Relaxed structures from a DFT study of SiH3Cl adsorbed on Si-terminated Mo3Si(110) precovered with 7.4 Br per nm²

They can include metastable forms and reference structures, such as a clean host or a free molecule. Learned potentials proposed many of the starting structures, and made any amorphous part.

A slab (Br10ClH3Mo48Si25), relaxed in rev-vdW-DF2 with the first 32 atoms held:
87
Lattice="11.9807 0 0 -3.9936 11.2955 0 0 0 27.5" pbc="T T F"
Si 5.99 0 6
Si 9.984 1.412 6
Si 1.997 2.824 6
Si 5.99 4.236 6
Si -1.997 5.648 6
Si 1.997 7.06 6
Si 5.99 8.472 6
Si -1.997 9.884 6
Mo 0.499 0.706 6.865
Mo 3.494 0.706 6.865
Mo -0.499 3.53 6.865
Mo 8.486 3.53 6.865
Mo 4.493 6.354 6.865
Mo 7.488 6.354 6.865
Mo 0.499 9.178 6.865
Mo 3.494 9.178 6.865
Mo 7.987 0.706 7.729
Mo 5.99 2.118 7.729
Mo 3.994 3.53 7.729
Mo 1.997 4.942 7.729
Mo 0 6.354 7.729
Mo -1.997 7.766 7.729
Mo 7.987 9.178 7.729
Mo 5.99 10.589 7.729
Mo 1.498 2.118 8.594
Mo 10.483 2.118 8.594
Mo 6.489 4.942 8.594
Mo 9.485 4.942 8.594
Mo 2.496 7.766 8.594
Mo 5.491 7.766 8.594
Mo -1.498 10.589 8.594
Mo 1.498 10.589 8.594
Si 4.009 1.421 9.437
Si 7.984 2.817 9.421
Si -0.014 4.249 9.421
Si 3.986 5.638 9.44
Si 7.989 7.051 9.441
Si -0.01 8.475 9.43
Si 4.002 9.885 9.43
Si -3.979 11.287 9.436
Mo 9.437 0.613 10.324
Mo 6.547 0.771 10.318
Mo 5.451 3.475 10.334
Mo 2.545 3.592 10.324
Mo 1.427 6.284 10.312
Mo 6.568 9.25 10.335
Mo -1.452 6.478 10.369
Mo -2.556 9.061 10.37
Mo 2.009 0.74 11.102
Mo 0.017 2.13 11.136
Mo 9.982 3.517 11.063
Mo 3.996 7.762 11.072
Mo 1.995 9.172 11.143
Mo -0.004 10.587 11.11
Mo 7.975 4.932 11.152
Mo 5.986 6.337 11.158
Mo 7.586 2.279 12.046
Mo 0.42 4.762 12.028
Mo 4.395 2.012 12.069
Mo 3.596 5.025 12.065
Mo 4.358 10.435 12.09
Mo 7.587 10.796 12.08
Mo 8.318 7.509 12.243
Mo -0.32 8.027 12.235
Si 6.045 0.028 12.706
Si 9.982 1.391 12.687
Si 9.981 5.598 12.663
Si 2.009 7.031 12.667
Si 5.969 8.462 12.671
Si -1.985 9.929 12.667
Si 2.057 2.874 12.854
Si 5.941 4.167 12.867
Br -0.763 4.846 14.509
Br -3.246 10.654 14.532
Br 4.857 0.847 14.58
Br 8.693 2.096 14.576
Br 3.052 6.197 14.589
Br 4.993 9.461 14.596
Br 8.282 7.305 14.751
Br -0.184 8.282 14.757
Br 1.84 2.643 15.144
Br 6.128 4.474 15.133
H 2.468 8.446 16.959
Cl 3.364 11.171 17.391
H 0.687 10.051 17.466
Si 2.064 9.604 17.799
H 2.179 9.275 19.244

A slab (Br10ClH3Mo48Si25), relaxed in rev-vdW-DF2 with the first 32 atoms held:
87
Lattice="11.9807 0 0 -3.9936 11.2955 0 0 0 27.5" pbc="T T F"
Si 5.99 0 6
Si 9.984 1.412 6
Si 1.997 2.824 6
Si 5.99 4.236 6
Si -1.997 5.648 6
Si 1.997 7.06 6
Si 5.99 8.472 6
Si -1.997 9.884 6
Mo 0.499 0.706 6.865
Mo 3.494 0.706 6.865
Mo -0.499 3.53 6.865
Mo 8.486 3.53 6.865
Mo 4.493 6.354 6.865
Mo 7.488 6.354 6.865
Mo 0.499 9.178 6.865
Mo 3.494 9.178 6.865
Mo 7.987 0.706 7.729
Mo 5.99 2.118 7.729
Mo 3.994 3.53 7.729
Mo 1.997 4.942 7.729
Mo 0 6.354 7.729
Mo -1.997 7.766 7.729
Mo 7.987 9.178 7.729
Mo 5.99 10.589 7.729
Mo 1.498 2.118 8.594
Mo 10.483 2.118 8.594
Mo 6.489 4.942 8.594
Mo 9.485 4.942 8.594
Mo 2.496 7.766 8.594
Mo 5.491 7.766 8.594
Mo -1.498 10.589 8.594
Mo 1.498 10.589 8.594
Si 4.005 1.404 9.442
Si 7.974 2.811 9.441
Si 0.007 4.259 9.419
Si 3.996 5.643 9.406
Si 8.004 7.079 9.439
Si -0.011 8.457 9.447
Si 3.979 9.876 9.419
Si 7.984 11.278 9.405
Mo 9.389 0.635 10.31
Mo 5.453 3.445 10.297
Mo 2.591 3.593 10.3
Mo 1.445 6.288 10.344
Mo 6.558 9.242 10.337
Mo 6.523 0.778 10.376
Mo -1.45 6.429 10.388
Mo -2.54 9.107 10.402
Mo -0.002 2.119 11.028
Mo 2.015 0.71 11.099
Mo 9.98 3.53 11.113
Mo 8.006 4.957 11.133
Mo 5.974 6.35 11.123
Mo 3.964 7.735 11.087
Mo -0.002 10.579 11.142
Mo 1.979 9.156 11.152
Mo 0.384 4.781 12.033
Mo 4.322 10.428 12.013
Mo 7.642 10.779 12.004
Mo 3.626 5.011 12.128
Mo 7.615 2.266 12.204
Mo 8.322 7.597 12.159
Mo -0.382 7.944 12.208
Mo 4.425 2.065 12.257
Si 9.999 1.439 12.633
Si 1.964 2.777 12.64
Si 6.057 4.227 12.628
Si 5.939 8.453 12.668
Si 9.969 5.571 12.829
Si 2.038 7.041 12.808
Si -1.955 10.035 12.84
Si 1.932 11.262 12.849
H 3.334 4.947 13.914
H 4.781 1.962 14.01
Si 4.132 3.558 14.304
Br 11.141 0.587 14.463
Br 0.755 3.728 14.501
Br 4.819 9.479 14.466
Br 7.863 2.064 14.705
Br 7.983 7.84 14.677
Br -0.511 7.864 14.669
Br 9.689 4.952 15.014
Br -1.784 10.874 14.985
Br 2.584 7.02 15.068
Br 1.704 10.742 15.066
Cl 5.765 4.549 15.288
H 3.32 3.202 15.491

A slab (Br10ClH3Mo48Si25), relaxed in rev-vdW-DF2 with the first 32 atoms held:
87
Lattice="11.9807 0 0 -3.9936 11.2955 0 0 0 27.5" pbc="T T F"
Si 5.99 0 6
Si 9.984 1.412 6
Si 1.997 2.824 6
Si 5.99 4.236 6
Si -1.997 5.648 6
Si 1.997 7.06 6
Si 5.99 8.472 6
Si -1.997 9.884 6
Mo 0.499 0.706 6.865
Mo 3.494 0.706 6.865
Mo -0.499 3.53 6.865
Mo 8.486 3.53 6.865
Mo 4.493 6.354 6.865
Mo 7.488 6.354 6.865
Mo 0.499 9.178 6.865
Mo 3.494 9.178 6.865
Mo 7.987 0.706 7.729
Mo 5.99 2.118 7.729
Mo 3.994 3.53 7.729
Mo 1.997 4.942 7.729
Mo 0 6.354 7.729
Mo -1.997 7.766 7.729
Mo 7.987 9.178 7.729
Mo 5.99 10.589 7.729
Mo 1.498 2.118 8.594
Mo 10.483 2.118 8.594
Mo 6.489 4.942 8.594
Mo 9.485 4.942 8.594
Mo 2.496 7.766 8.594
Mo 5.491 7.766 8.594
Mo -1.498 10.589 8.594
Mo 1.498 10.589 8.594
Si 4.001 1.412 9.42
Si 7.979 2.824 9.422
Si -0.02 4.244 9.434
Si 3.984 5.634 9.45
Si 7.995 7.058 9.428
Si -0.008 8.474 9.428
Si -3.974 11.287 9.433
Si 4.003 9.898 9.451
Mo 9.44 0.641 10.339
Mo 6.556 0.768 10.319
Mo 5.425 3.469 10.317
Mo 2.539 3.595 10.338
Mo 1.432 6.283 10.316
Mo 6.556 9.25 10.316
Mo -1.443 6.476 10.37
Mo -2.55 9.055 10.371
Mo 2.003 0.741 11.097
Mo -0.001 2.118 11.144
Mo 9.976 3.494 11.098
Mo 7.99 4.947 11.107
Mo 5.99 6.357 11.147
Mo 3.993 7.765 11.078
Mo 1.998 9.173 11.149
Mo -0.003 10.583 11.105
Mo 4.355 1.974 12.042
Mo 7.621 2.262 12.048
Mo 0.421 4.769 12.032
Mo 7.568 10.766 12.033
Mo 3.598 5.033 12.123
Mo 4.39 10.499 12.125
Mo 8.298 7.494 12.235
Mo -0.308 8.035 12.236
Si 6.056 0.033 12.707
Si 5.923 4.205 12.706
Si 9.978 5.601 12.659
Si 2.021 7.038 12.674
Si 5.97 8.488 12.668
Si -1.988 9.93 12.658
Si 9.952 1.375 12.858
Si 2.027 2.862 12.857
Br 4.754 0.835 14.519
Br 7.194 3.409 14.542
Br -0.746 4.917 14.505
Br -3.242 10.615 14.504
Br 3.038 6.155 14.621
Br 4.972 9.374 14.617
Br 8.184 7.212 14.754
Br -0.205 8.324 14.752
Br 1.862 2.64 15.146
Br 10.114 1.593 15.15
H 3.033 11.01 16.597
H 2.394 8.669 16.892
Si 2.42 10.016 17.52
Cl 0.469 10.601 17.897
H 3.157 9.984 18.81

A slab (Br10ClH3Mo48Si25), relaxed in rev-vdW-DF2 with the first 32 atoms held:
87
Lattice="11.9807 0 0 -3.9936 11.2955 0 0 0 27.5" pbc="T T F"
Si 5.99 0 6
Si 9.984 1.412 6
Si 1.997 2.824 6
Si 5.99 4.236 6
Si -1.997 5.648 6
Si 1.997 7.06 6
Si 5.99 8.472 6
Si -1.997 9.884 6
Mo 0.499 0.706 6.865
Mo 3.494 0.706 6.865
Mo -0.499 3.53 6.865
Mo 8.486 3.53 6.865
Mo 4.493 6.354 6.865
Mo 7.488 6.354 6.865
Mo 0.499 9.178 6.865
Mo 3.494 9.178 6.865
Mo 7.987 0.706 7.729
Mo 5.99 2.118 7.729
Mo 3.994 3.53 7.729
Mo 1.997 4.942 7.729
Mo 0 6.354 7.729
Mo -1.997 7.766 7.729
Mo 7.987 9.178 7.729
Mo 5.99 10.589 7.729
Mo 1.498 2.118 8.594
Mo 10.483 2.118 8.594
Mo 6.489 4.942 8.594
Mo 9.485 4.942 8.594
Mo 2.496 7.766 8.594
Mo 5.491 7.766 8.594
Mo -1.498 10.589 8.594
Mo 1.498 10.589 8.594
Si 3.986 1.409 9.444
Si 7.978 2.808 9.445
Si 0.034 4.238 9.436
Si 3.986 5.633 9.422
Si 7.972 7.079 9.399
Si 3.989 9.877 9.426
Si 7.975 11.281 9.428
Si 0.002 8.466 9.45
Mo 9.414 0.62 10.333
Mo 5.429 3.434 10.283
Mo 1.467 6.285 10.331
Mo -1.437 6.411 10.321
Mo -2.553 9.097 10.319
Mo 6.493 0.783 10.361
Mo 2.587 3.563 10.362
Mo 6.541 9.27 10.399
Mo 2.007 0.683 11.13
Mo -0.004 2.101 11.107
Mo 9.999 3.551 11.092
Mo 8.036 4.962 11.093
Mo 5.971 6.354 11.084
Mo 3.968 7.75 11.13
Mo 0.024 10.601 11.112
Mo 1.993 9.177 11.169
Mo 8.376 7.545 12.011
Mo 7.551 2.249 12.081
Mo 0.373 4.835 12.06
Mo -0.402 7.843 12.072
Mo 4.302 10.404 12.066
Mo 3.654 5.065 12.175
Mo 7.658 10.823 12.183
Mo 4.458 2.086 12.411
Si 6.101 4.249 12.568
Si 9.999 1.446 12.652
Si 1.904 2.837 12.73
Si 5.938 8.434 12.737
Si -1.986 9.838 12.663
Si -1.969 5.659 12.839
Si 1.957 7.016 12.85
Si 5.952 0.018 12.897
H 3.549 5.253 13.973
H 5.089 2.246 14.052
Br 2.727 1.086 14.366
Si 4.294 3.808 14.377
Br 7.384 7.544 14.468
Br 4.625 9.621 14.521
Br 8.739 1.988 14.556
Br 0.673 3.876 14.557
Br -1.079 8.804 14.574
Br 7.72 11.001 14.717
Br 9.744 5.346 15.118
Br 2.102 7.247 15.145
Br 1.76 11.035 15.196
Cl 6.021 4.443 15.435
H 3.388 3.526 15.512

A slab (Br10ClH3Mo48Si25), relaxed in rev-vdW-DF2 with the first 32 atoms held:
87
Lattice="11.9807 0 0 -3.9936 11.2955 0 0 0 27.5" pbc="T T F"
Si 5.99 0 6
Si 9.984 1.412 6
Si 1.997 2.824 6
Si 5.99 4.236 6
Si -1.997 5.648 6
Si 1.997 7.06 6
Si 5.99 8.472 6
Si -1.997 9.884 6
Mo 0.499 0.706 6.865
Mo 3.494 0.706 6.865
Mo -0.499 3.53 6.865
Mo 8.486 3.53 6.865
Mo 4.493 6.354 6.865
Mo 7.488 6.354 6.865
Mo 0.499 9.178 6.865
Mo 3.494 9.178 6.865
Mo 7.987 0.706 7.729
Mo 5.99 2.118 7.729
Mo 3.994 3.53 7.729
Mo 1.997 4.942 7.729
Mo 0 6.354 7.729
Mo -1.997 7.766 7.729
Mo 7.987 9.178 7.729
Mo 5.99 10.589 7.729
Mo 1.498 2.118 8.594
Mo 10.483 2.118 8.594
Mo 6.489 4.942 8.594
Mo 9.485 4.942 8.594
Mo 2.496 7.766 8.594
Mo 5.491 7.766 8.594
Mo -1.498 10.589 8.594
Mo 1.498 10.589 8.594
Si 4.01 1.42 9.438
Si 7.984 2.817 9.421
Si -0.014 4.249 9.42
Si 3.986 5.638 9.441
Si 7.99 7.051 9.442
Si -0.01 8.475 9.43
Si 4.002 9.885 9.43
Si -3.978 11.288 9.437
Mo 9.438 0.612 10.324
Mo 6.548 0.771 10.318
Mo 5.452 3.474 10.334
Mo 2.546 3.591 10.324
Mo 1.428 6.284 10.311
Mo 6.568 9.249 10.332
Mo -1.451 6.479 10.368
Mo -2.556 9.061 10.37
Mo 2.009 0.739 11.103
Mo 0.016 2.129 11.136
Mo 9.981 3.514 11.061
Mo 3.997 7.763 11.073
Mo 1.995 9.171 11.143
Mo -0.004 10.586 11.111
Mo 7.974 4.932 11.151
Mo 5.986 6.339 11.159
Mo 7.588 2.279 12.047
Mo 0.421 4.76 12.022
Mo 4.398 2.013 12.07
Mo 3.596 5.024 12.065
Mo 4.358 10.433 12.092
Mo 7.584 10.791 12.081
Mo 8.316 7.512 12.245
Mo -0.319 8.027 12.237
Si 6.044 0.026 12.704
Si 9.981 1.388 12.688
Si 9.978 5.599 12.657
Si 2.01 7.031 12.668
Si 5.97 8.469 12.672
Si -1.986 9.928 12.67
Si 2.058 2.873 12.855
Si 5.942 4.167 12.868
Br -0.768 4.823 14.486
Br -3.247 10.653 14.533
Br 4.869 0.832 14.59
Br 8.691 2.095 14.58
Br 3.045 6.192 14.589
Br 4.97 9.466 14.605
Br 8.297 7.298 14.754
Br -0.171 8.266 14.761
Br 1.831 2.647 15.142
Br 6.133 4.48 15.133
H 0.705 5.662 17.471
H -1.626 6.409 17.51
Cl -1.248 3.552 17.887
Si -0.617 5.514 18.135
H -0.506 5.776 19.594
